Simulation summary

1. Fe3CoPt4Ni6 [Pm]: EAM (force field) V/N 12 Å^3/atom
2. Mo3Ge2Si4(101) slab [I4/mmm, tetragonal], 9.6 Å thick film: DFT (r2SCAN) specific surface energy 2.4 J/m²
3. Ti2TaRu3(100) slab [Cmmm, orthorhombic], 8.7 Å thick film: vdW-DF3-opt1 WF 4.8 eV
4. Zr3In2Ga [P4/mmm, tetragonal]: DFT (r2SCAN) density of electronic states g(E) within roughly 0.4 eV on either side of the Fermi level 0.619 states/eV per atom, isotropic shear modulus μ (Hill approximation) 54.77 GPa, modulus of elasticity (Hill average) 139.8 GPa, elastic stiffness c11 171.8 GPa, elastic stiffness c12 66.30 GPa, elastic stiffness c13 74.74 GPa